DFT results

When the reaction SiH3N(CH3)2* → SiH2N(CH3)2* + H* on Si-terminated IrSi(011) (axes b < a < c) precovered with 3.8 PF3 per nm² (1.57 nm² cell) is calculated with RPBE//rev-vdW-DF2 (remark: the layer rearranges into a higher form than its reference, and a lower one may exist; the clean surface's value is doubtful), the ΔΔE_TS (covered − clean, each vs. gas phase) is 1.70 eV. We ran r²SCAN+rVV10//rev-vdW-DF2 on the reaction AlH3(N(CH3)3)* → AlH2(N(CH3)3)* + H* on Ir(111) precovered with 2.5 Me-amd per nm² (1.61 nm² cell, Me-amd: N,N'-dimethylacetamidinate) (remark: the same calculation in rev-vdW-DF2 missed its lab check on clean surfaces' barriers; the clean surface's cell may differ in width) and found that its ΔΔE_TS (covered − clean, each vs. gas phase) is 1.23 eV. When the reaction TiCpCl3* → Ti(cyclo[CCHCHCHCH])Cl3* + H* on Si-terminated C54-TiSi2(111) precovered with 17.6 Ti per nm² (1.36 nm² cell) is calculated with RPBE//rev-vdW-DF2 (remark: only an estimate, as no saddle converged; it binds differently on the clean surface; further bonds break past the saddle), the ΔΔE_TS (covered − clean, each vs. gas phase) is -3.84 eV. When Ru(C2H5)Cp(CO)2* → Ru(CH3CH)Cp(CO)2* + H* on Ru(10-15) with 8.9 co-adsorbed CO per nm² (1.69 nm² cell) is calculated with r²SCAN+rVV10//rev-vdW-DF2 (remark: the same calculation in rev-vdW-DF2 missed its lab check on clean surfaces' barriers; it binds differently on the clean surface; the top lies below the separated reactants or products), the ΔΔE_TS (covered − clean, each vs. gas phase) is 0.28 eV. When the reaction Pt(CH3)3(Cp)* → Pt(CH3)2(Cp)* + CH3* on Si-terminated PtSi(011) (axes b < a < c) precovered with 5.7 Cl per nm² (1.58 nm² cell) is calculated with optB88-vdW//rev-vdW-DF2 (remark: the same calculation in rev-vdW-DF2 missed its lab check on clean surfaces' barriers; the surface itself rearranges; it binds differently on the clean surface), the ΔΔE_TS (covered − clean, each vs. gas phase) is 0.96 eV. When Si2Cl6* → 2 SiCl3* at the Ni/Si-terminated NiSi(111) surface covered beforehand by 6.9 CO per square nanometre (1.16 nm² cell) is calculated with optB88-vdW//rev-vdW-DF2 (remark: the same calculation in rev-vdW-DF2 missed its lab check on clean surfaces' barriers; the surface itself rearranges; only an estimate, as no saddle converged; the clean surface's value is doubtful; it binds differently on the clean surface), the ΔΔE_TS (covered − clean, each vs. gas phase) is 1.66 eV. When Al(CH3)2Cl* → Al(CH3)Cl* + CH3* on the Al/Ir-terminated IrAl(110) surface with 3.9 preadsorbed Al atoms/nm² (1.02 nm² cell) is calculated with rev-vdW-DF2 (remark: this method missed its lab check on clean surfaces' barriers; the saddle is mainly another motion than the bond's breaking; the clean surface's value is doubtful; further bonds break past the saddle), the ΔΔE_TS (covered − clean, each vs. gas phase) is 0.61 eV. When the reaction Ni(iPr-dad)2* → Ni(CH3CH(CH3)NCHCHNC(CH3)CH3)(iPr-dad)* + H* on Al/Ni-terminated NiAl(110) precovered with 8.5 H per nm² (1.64 nm² cell, iPr-dad: 1,4-diisopropyl-1,4-diazabutadiene) is calculated with RPBE//rev-vdW-DF2, the ΔΔE_TS (covered − clean, each vs. gas phase) is 0.62 eV. When the reaction Si2Cl6* → 2 SiCl3* on Si-terminated NbSi2(10-12) precovered with 6.5 CH3 per nm² (1.53 nm² cell) is calculated with r²SCAN+rVV10//rev-vdW-DF2 (remark: the same calculation in rev-vdW-DF2 missed its lab check on clean surfaces' barriers; the surface itself rearranges; the layer rearranges into a higher form than its reference, and a lower one may exist; may include a further rebuilding of the surface; the clean surface's value is doubtful; further bonds break past the saddle; it binds differently on the clean surface), the ΔΔE_TS (covered − clean, each vs. gas phase) is 1.87 eV. We ran RPBE//rev-vdW-DF2 on the reaction Si2H6* → SiH3SiH2* + H* on Si-terminated TaSi2(10-12) precovered with 15.7 F per nm² (1.53 nm² cell) (remark: the layer has a lower arrangement that the search missed; the surface itself rearranges; counts from the reactant's rearranged layer; the search may have missed a lower arrangement of the layer; may include a further rebuilding of the surface; it binds differently on the clean surface; the clean surface's value is doubtful) and found that its ΔΔE_TS (covered − clean, each vs. gas phase) is 1.53 eV. When the reaction RhCl(PF3)2* → Rh(PF3)2* + Cl* on Rh(211) precovered with 7.9 CH3 per nm² (1.78 nm² cell) is calculated with rev-vdW-DF2 (remark: this method missed its lab check on clean surfaces' barriers; the barrier may be too high, as the path starts above the reactants' lowest state; the saddle has no imaginary mode on a rigid slab; the layer rearranges into a higher form than its reference, and a lower one may exist; the search may have missed a lower arrangement of the layer; the clean surface's value is doubtful), the ΔΔE_TS (covered − clean, each vs. gas phase) is 3.82 eV. When the reaction SiH3Cl* → SiH3* + Cl* on Co/Si-terminated CoSi(100) precovered with 0.6 iPr-dad per nm² (1.56 nm² cell, iPr-dad: 1,4-diisopropyl-1,4-diazabutadiene) is calculated with rev-vdW-DF2 (remark: this method missed its lab check on clean surfaces' barriers; the clean surface's value is doubtful; the clean surface's cell may differ in width), the ΔΔE_TS (covered − clean, each vs. gas phase) is -0.19 eV. We ran optB88-vdW//rev-vdW-DF2 on the reaction TiI4* → TiI3* + I* on Al-terminated Al3Ti(110) precovered with 7.1 CH3 per nm² (1.4 nm² cell) (remark: the same calculation in rev-vdW-DF2 missed its lab check on clean surfaces' barriers; the layer has a lower arrangement that the search missed; the layer rearranges into a lower form than its reference; the search may have missed a lower arrangement of the layer; the layer is metastable; it binds differently on the clean surface) and found that its ΔΔE_TS (covered − clean, each vs. gas phase) is 4.12 eV. When the reaction H2O* → OH* + H* on Mo(110) precovered with 1.1 PhMe per nm² (1.75 nm² cell) is calculated with rev-vdW-DF2 (remark: this method missed its lab check on clean surfaces' barriers; the clean surface's cell may differ in width), the ΔΔE_TS (covered − clean, each vs. gas phase) is 0.07 eV. When the reaction Ru(acac)2(CO)2* → Ru(CH3C(O)CC(CH3)O)(acac)(CO)2* + H* on Al-terminated RuAl(100) precovered with 4.3 C2H5 per nm² (1.61 nm² cell, acac: acetylacetonate) is calculated with RPBE//rev-vdW-DF2 (remark: it binds differently on the clean surface), the ΔΔE_TS (covered − clean, each vs. gas phase) is 3.93 eV. We ran RPBE//rev-vdW-DF2 on Al(CH3)2Cl* → Al(CH3)Cl* + CH3* on the (111) face of Al3Sc, Al/Sc-terminated, with 3.0 Cp nm⁻² preadsorbed (2.03 nm² cell) (remark: the surface itself rearranges; may include a further rebuilding of the surface; the clean surface's cell may differ in width) and found that its ΔΔE_TS (covered − clean, each vs. gas phase) is 1.52 eV.